Computed values

crystal & symmetry & system & method & remark & result \\
\hline
amorphous oxide with a metal composition of In:Ga:Zn = 4:1:1 & - & O atom (bonded to 2 In and 2 Zn; 3.95 Å from the defect) at an O vacancy holding one H (charge -1; as H on metal; the missing O was bonded to 3 In; nearest metals In at 1.4 Å, In at 2.2 Å, In at 2.6 Å, In at 3.6 Å and Ga at 3.8 Å) & DFT (r2SCAN) & such values missed their lab check; a learned potential made the glass; metals trap two of the electrons, and in HSE06 such forms are almost never as stable as charge +1; includes a lasting rearrangement of the glass & quadrupole coupling C_Q of ¹⁷O 3.79 MHz; field-gradient asymmetry η 0.48 \\
reaction AlH3(N(CH3)3)* → AlH2(N(CH3)3)* + H* on Ir(111) precovered with 6.8 Cl per nm² & - & slab cell with a surface area of 1.03 nm² & optB88-vdW//rev-vdW-DF2 & the same calculation in rev-vdW-DF2 missed its lab check on clean surfaces' barriers; the saddle has no imaginary mode on a rigid slab & energy of the transition state relative to the gas-phase reactant -4.58 eV \\
C interstitial near the SiO2/4H-SiC(11-20) interface & - & d = 0.7 Å into a-SiO2 (interface 2), coordination 1 C + 1 O for charge +2 and 1 O + 2 Si for charge -2 & DFT (r2SCAN) & one site in one model; one charge is only metastable; includes a wider rearrangement of the stack; the same calculation in HSE06 missed its lab check & transition level above valence band of 4H-SiC (0/-1) 2.62 eV \\
CH3C(C)CH3* → CH3C(C)CH2* + H* on D0₂₃-ZrAl3(110), Al-terminated & - & - & rev-vdW-DF2 & - & C-H distance in the transition state (breaking bond) 1.82 Å; magnitude of the transition state's imaginary frequency (rigid slab) 818 cm-1; net Bader charge on the adsorbate in the transition state -2.26 e; zero-point correction to the forward barrier -0.17 eV \\
Ga7AlAs8 & F-43m & interstitial K, an ordered alloy & r²SCAN with HSE06 band edges + a hydrogenic model with r²SCAN's band mass & a lower state may be missing; spin-orbit coupling matters here, and is left out & transition level above valence band (+1/0) 1.48 eV; transition level below conduction band (+1/0) 0.01 eV \\
wurtzite GaN & P63mc & interstitial Ir, charge +2, spin 1/2, about Cs symmetry, nucleus: Ir with 3 N at 1.74 to 2.18 Å and 4 Ga at 2.33 to 2.73 Å, part of the defect and with the most spin & hybrid DFT (HSE06) & transition-metal guests' couplings missed their lab check; this charge is never the stable one; much of the isotropic part may be the PAW potential's error; the PAW potential made test molecules' isotropic parts too large; the orbital term is left out, and may be large; the isotropic part lacks core polarization; in a test radical the isotropic part was over 25% off the all-electron value & isotropic ¹⁹³Ir hyperfine coupling a -18.9 MHz \\
gaseous Rh(iPr-amd)(C2H4) & - & name: (N,N'-diisopropylacetamidinato)(ethylene)rhodium & binary-encounter-Bethe (BEB) theory on Hartree-Fock orbitals with an ωB97M-V threshold & not checked against measurements & peak total electron-impact ionization cross section 35.9 Å²; electron energy at the peak of the ionization cross section 76 eV \\
CH3OH* → CH3* + OH* on Ru(10-15) precovered with 8.9 O atoms/nm² & - & slab cell with a surface area of 1.35 nm² & harmonic transition-state theory on r²SCAN+rVV10//rev-vdW-DF2 & the same calculation in rev-vdW-DF2 missed its lab check on clean surfaces' barriers; the layer rearranges into a higher form than its reference, and a lower one may exist; the search may have missed a lower arrangement of the layer & log10 of the backward rate constant in s⁻¹ (300 °C, per site at unit coverages) -4.3 \\
H/Si(111) at a coverage of one H on each first-layer Si & - & reaction Si-H* + Ti(NMe2)4 → Si-Ti(NMe2)3* + HNMe2 (ligand exchange on a hydrogen-ended surface), A_cell = 1.15 nm² & HSE06-D3(BJ)//r²SCAN+rVV10 & its k-points omit Γ, so the gap may be too wide & calculated gap of the thin slab with its surface states (before the step) 1.85 eV; highest occupied level of the slab (before the step, relative to vacuum) -5.28 eV; lowest unoccupied level of the slab (before the step, relative to vacuum) -3.43 eV; calculated gap of the thin slab with its surface states (after the step, with any gaseous product gone) 1.84 eV; highest occupied level of the slab (after the step, with any gaseous product gone, relative to vacuum) -4.20 eV; lowest unoccupied level of the slab (after the step, with any gaseous product gone, relative to vacuum) -2.36 eV \\
diamond (carbon) & - & Si_C–H_i, overall spin moment 1 μB when the defect charge is 0, 0 μB when it is -1, metastable arrangement when it is -1 & HISS + one-dimensional multiphonon theory with HSE06 coupling & the pair isn't bound at some charges; other routes probably dominate; such values missed their lab check badly, and real capture can be far faster & direct multiphonon capture cross-section at 300 K (electron capture at charge 0) 6.2e-24 cm² \\
Si2CN4 (silicon carbodiimide nitride) & Aea2, orthorhombic & W_i center & G₀W₀@r²SCAN + r²SCAN relaxation energies & a lower state may be missing; spin-orbit coupling matters here, and is left out; less sure for a partly filled d or f shell; the host's gap may be too narrow; not converged with the cell's size; not checked against measurements & transition level above valence band (+1/0) 2.45 eV; transition level above valence band (0/-1) 4.57 eV \\
zeta-niobium pentoxide & - & Pt_Nb center & r²SCAN with HSE06 band edges & spin-orbit coupling matters here, and is left out; less sure for a partly filled d or f shell; a lower state may be missing; a charge may not be stable; the host's gap is unsure & transition level above valence band (-1/-2) 3.62 eV; transition level below conduction band (-1/-2) 0.44 eV \\
amorphous InZnO_x (In/Zn = 1/2) & - & Zn atom (neighbours O at 1.92, 1.99 and 2.00 Å; H at 1.75 Å; nearest metal Zn at 3.02 Å; 1.75 Å from the defect) at an O vacancy holding two H (charge 0; as two H on metals; the missing O was bonded to 1 In and 3 Zn; nearest metals Zn at 1.9 Å, Zn at 2.0 Å, In at 2.1 Å, Zn at 2.7 Å and Zn at 2.9 Å) & r²SCAN ΔSCF & not checked against measurements; a learned potential made the glass & core-level Zn 2p binding-energy shift (relative to its element's mean in the defect-free film) 0.72 eV \\
MgSe4Zn3 & P-43m, cubic & Sn_Mg center, chemically ordered alloy, elemental reservoirs (Δμi = 0 for all species) & r²SCAN with HSE06 band edges & not checked against measurements & formation energy with Fermi level in mid gap 3.08 eV; most stable charge with Fermi level in mid gap 2 e \\
OH-terminated α-cristobalite SiO2(101), 4.9 single SiOH/nm² & - & reaction O-SiMe3* + OH → O-SiMe2(OH)* + Me (ligand's substitution by a radical; following O-H* + SiMe3(NMe2) → O-SiMe3* + HNMe2; the grafted Si is bonded to one O of the surface), in-plane supercell area 1.63 nm² & r²SCAN+rVV10 & not checked against measurements; a barrierless path may exist; other bonds change too & activation barrier (from an intermediate) 1.18 eV \\
monolayer HfS2 on a polar monolayer of CuInP2S6 & - & √3×√3 on 1×1 cells, rotated by 30°, the polar layer strained to fit, the polar layer's dipole away from HfS2, which lies on its side without the Cu & optB86b-vdW & not checked against measurements; this method probably binds layers somewhat too strongly & interlayer binding energy 20.37 meV/Å² \\